DFT results

HfO2:Sc (Pca2₁, 6.25% cation-site substitution, 1.56% of O sites vacant for charge balance) (zero external stress, random alloy modelled by one Hf30Sc2O63 SQS) was studied in HSE06 (remark: not checked against measurements), where its polycrystalline bulk modulus in the Hill approximation equals 216 GPa and its G_H equals 112 GPa.
Within HSE06 on r²SCAN geometries, an O atom (bonded to 2 In and 2 Zn; 2.74 Å from the defect) at an O vacancy (charge 0; the missing O was bonded to 2 Ga and 3 Zn; nearest metals Zn at 1.7 Å, Ga at 1.7 Å, Ga at 2.3 Å, Zn at 2.4 Å and Zn at 2.5 Å) in low-density amorphous structure of InGaZnO4 at 5.53 grams per cubic centimetre (remark: such values missed their lab check; a learned potential made the glass) is found to have an oxygen-17 quadrupolar coupling C_Q of 4.29 MHz.
the Al–Ta pair (neutral atoms, isolated) (pair energy minus the sum of the isolated-atom energies, lowest state found) was studied in scalar-relativistic CCSD(T) (remark: not checked against measurements), where its interatomic potential at 0.25 Å equals 8969.5 eV, its interatomic potential at 0.3 Å equals 5683.0 eV, its interatomic potential at 0.35 Å equals 3787.1 eV, its interatomic potential at 0.4 Å equals 2631.6 eV, its interatomic potential at 0.6 Å equals 741.6 eV and its interatomic potential at 0.7 Å equals 433.6 eV.
Within r²SCAN+rVV10, the reaction B-O + HCl → B-Cl + H-O of one molecule with one B-O bond in BPSG dielectric containing three boron and two phosphorus atoms per 14 silicon atoms (represented by Si28B6P4O75) (after reaction at one typical site with bond length 1.36 Å, attacked B bound to 3 O, leaving O bound to 1 B and 1 Si with a bond angle of 137°) (remark: the glass is a bond-switching model; the attacked bond doesn't fully break) is found to have a Bader atomic charge Q of the attacked boron centre of 2.36 e, a Bader charge of the leaving oxygen of -1.53 e, an atoms-in-molecules (AIM) net charge of the molecule's chlorine of -0.74 e and a Bader charge q(H) of the transferred atom of 0.68 e.
MoCl5 adsorbed on a full inhibitor layer of acetic acid (bound by AcOH → C2H3O2* + ½ H2; 6.8 per nm²), less one molecule per cell, on Co(0001) (clean surface) (slab cell with a surface area of 1.47 nm²) was studied in transition-state theory on rev-vdW-DF2//r²SCAN+rVV10 (remark: not checked against measurements; it binds more strongly between the inhibitors; the adsorbed precursor is ionized, so this holds only at about one per cell; with estimated vibrations), where its activation energy for molecular desorption from the Arrhenius equation at 400 °C equals 1.33 eV, its log10(k_des/s⁻¹) for molecular desorption at 250 °C equals 4.0, its log10(k_des/s⁻¹) for molecular desorption at 400 °C equals 6.9 and its log10(k_des/s⁻¹) for molecular desorption at 550 °C equals 8.7.
Al on Zr's site paired with one Zr vacancy in Al3Zr [Pm-3m] was studied in RPBE (remark: the same calculation in r2SCAN missed its lab check on diffusion in compounds), where its effective E_f of the defect in stoichiometric material at 300 °C equals 2.11 eV.
Substitutional Cu on the Ta site in B-tantala was studied in HSE06 (remark: less sure for a partly filled d or f shell; a charge may not be stable; the carriers may be the host's own; the host's gap is unsure; this method missed its lab check), where its transition level (+4/+3) above E_v equals 0.41 eV and its transition level (+4/+3) below E_c equals 4.35 eV.
the gas-phase reaction cyclo[CH(SiH3)CHCHCHCH] → Cp + SiH3 was studied in a collision-limit estimate on ωB97M-V//PBE0-D3(BJ) with Lindemann falloff (remark: not checked against measurements), where its upper bound on the rate constant as log10(k/s⁻¹), 300 °C, 100 Pa N2 equals -8.4.
the SiI2⁻ + H dissociation channel of isolated SiHI2⁻ was studied in ωB97M-V//ωB97X-D3(BJ) (remark: not checked against measurements), where its dissociation energy (T = 0 K) equals 3.17 eV.
Within RPBE on rescaled rev-vdW-DF2 geometries, Ti in place of one Ni atom 1.6 Å below the Ni/Si-terminated NiSi(010) surface (axes b < a < c) (remark: the same calculation in rev-vdW-DF2 missed its lab check on pure metals; a host atom moved far off its site) is found to have a formation energy of substitutional Ti on the Ni site, referenced to solid Ti and ferromagnetic solid Ni of 0.42 eV and a segregation energy E_seg with respect to the same type of site at a depth of 5.0 Å (negative if this site is favoured) of -0.89 eV.
PtIn [C2/m] (r2SCAN structure, axes b < c < a) was studied in r²SCAN+SOC, where its ⟨v_F⟩ equals 7.22 ×10⁵ m/s.
the water-solvated [Co(C4H2O4)(H2O)5] complex (octahedral, quartet, ligand bound by 1 carboxyl O; ligand, in any protonation state: maleate) was studied in B3LYP-D4/C-PCM with no outer waters, where its bond distance between the cobalt centre and the carboxyl O donor atom equals 2.067 Å, its shortest Co–O_w bond distance equals 2.128 Å and its longest Co–O(aqua) distance equals 2.148 Å.
Within PBE0-D3(BJ)//ωB97X-D3(BJ), gaseous Mo(NtBu)Br2 (name: dibromo(tert-butylimido)molybdenum) (remark: the singlet is spin-contaminated, so the true gap is probably about twice this) is found to have a singlet energy relative to the triplet (without ZPE) of 0.30 eV.
Within r2SCAN, the MnP-type NiSi(010) / C11b WSi2(110) junction (sequence from the lowest layer up, 5:8 near-coincidence of surface cells, strains within 2.2%, 2° rotation between one crystal's close-packed rows and the next's) (remark: an idealized interface) is found to have a net areal charge density σ_Bader of the lower NiSi of -1.3 e/nm² and an areal net Bader charge of the upper WSi2 of 1.3 e/nm².
SiHCl2 adsorbed on Co/Si-terminated CoSi(100) precovered with 20.5 Co per nm² (1.17 nm² cell) was studied in optB88-vdW//rev-vdW-DF2 (remark: the same calculation in rev-vdW-DF2 missed its lab check on clean surfaces; an adsorbed state may be short-lived), where its formation energy relative to HCl(g), SiH4(g) and H2(g) equals -3.76 eV and its ΔE_ads relative to the clean surface (positive = weaker adsorption) equals -0.77 eV.
Within LC-ωPBE-D3(BJ)/SMD//B3LYP-D4, H3O⁺-assisted hydrolytic B–F bond scission in aqueous [B(OH)F2–F]⁻ (with 3 extra water molecules treated explicitly, 1 mol L⁻¹ etchant, via a dissociative pathway) (remark: this method missed its lab check; no saddle was found, so a constrained structure stands in for it) is found to have a free energy of the second transition state (formation of the B–O bond) relative to the isolated reactants at 25 °C of 80.4 kJ/mol.